* rhombohedral Ga1 Pb1 Te1 (R-3m), -1% biaxial strain in the (0001) plane: rev-vdW-DF2 calculated band gap 0.0 eV
* rhombohedral Re1 S1 Se1 (R3m): RPBE density of states within about 0.2 eV of the Fermi level 0.926 states/eV per atom, mean Fermi velocity 2.553 10⁵ m/s
* monoclinic Ge1 Si3 Zr2 (C2/m): PET-OMat-S (machine-learned potential) formation energy -0.6 eV per atom
* tetragonal Co1 Fe1 Mn2 (P4/mmm): MEAM (force field) volume 12 Å³ per atom
* Ba2HfPbO6 (P4/mmm), +1.2% uniaxial strain along [001]: PBE (remark: doubtful: the gap is so narrow that the bands may be crossed or inverted) calculated band gap 0.1 eV
* trigonal Pt1 Se1 Te1 (P-3m1), P-3m1 order with 25% unlike pairs: optB88-vdW (remark: doubtful: it includes the strain energy of another functional's geometry) energy relative to the P-3m1 order with 50% unlike pairs 8.837 meV/atom
* RhCoAs (Pnma), +3.6% uniaxial strain along [010], other dimensions held: PBEsol magnetic moment 0.1 μB per atom
* orthorhombic N6 Ti3 V2 Zr1 (Pmm2), -0.8% biaxial strain in the (001) plane: GFN1-xTB (tight binding) energy relative to the unstrained cell 1.402 meV/atom, mean in-plane stress, positive in tension -3.905 GPa
* Ge2GaSb3Se8 (C222): PET-OMat-S (machine-learned potential) volume 26 Å³ per atom
* bismuth(III) iodide, two-dimensional structure: LDA calculated smallest direct gap 2.601 eV
* Cu2SnGeO6 (R3): r²SCAN largest spin moment on one atom 0.707 μB
* Sc2AlN3 (Immm): optB88-vdW hole mass (harmonic mean over directions) 0.399 m_e